First-principles data

* CuInBr4 (space group P-42c): r2SCAN+rVV10 mean Bader charge (Cu) 0.54 e, mean Bader charge (In) 1.43 e, mean Bader charge (Br) -0.49 e